DFT results

crystal  system  method  remark  initial-state In 1s binding-energy shift (relative to its element's mean in the defect-free film) [eV]  initial-state In 1s binding-energy shift (relative to the same atom without the defect) [eV]
amorphous In-Zn oxide (In:Zn = 2:1)  In atom (bonded to 6 O; 3.71 Å from the defect) at interstitial H (charge -1; as H on metal; nearest metals In at 1.8 Å, In at 2.1 Å, In at 2.4 Å, Zn at 3.0 Å and Zn at 3.1 Å)  r2SCAN meta-GGA  not checked against measurements; a learned potential made the glass; usually not the lowest form at this charge; without the cell's charged background, about 0.2 eV higher per unit of positive charge; with the core hole its sign may differ  0.09  0.07
amorphous In-Ga-Zn oxide (In:Ga:Zn = 3:2:1)  In atom (bonded to 6 O; 3.81 Å from the defect) at an O vacancy (charge +2; the missing O was bonded to 4 In; nearest metals In at 2.2 Å, In at 2.4 Å, In at 2.5 Å, In at 2.5 Å and In at 3.0 Å)  r2SCAN meta-GGA  not checked against measurements; a learned potential made the glass; without the cell's charged background, about 0.2 eV higher per unit of positive charge; with the core hole its sign may differ  0.22  0.20
amorphous phase of In-Ga-Zn-O with 3:1:1 cation stoichiometry  In atom (bonded to 6 O; 3.92 Å from the defect) at an O vacancy (charge 0; the missing O was bonded to 3 In and 1 Zn; nearest metals In at 1.8 Å, In at 2.1 Å, Zn at 2.4 Å, In at 2.4 Å and Ga at 2.9 Å)  r2SCAN meta-GGA  not checked against measurements; a learned potential made the glass; with the core hole its sign may differ  0.08  0.25
amorphous In-Ga-Zn oxide (In:Ga:Zn = 4:1:1)  In atom (bonded to 6 O; 3.91 Å from the defect) at interstitial H (charge +1; as a hydroxyl; nearest metals Ga at 2.6 Å, In at 2.6 Å, In at 2.8 Å, In at 3.0 Å and In at 3.3 Å)  r2SCAN meta-GGA  not checked against measurements; a learned potential made the glass; the structure isn't a minimum in HSE06; includes a lasting rearrangement of the glass; without the cell's charged background, about 0.2 eV higher per unit of positive charge; with the core hole its sign may differ  -0.14  0.18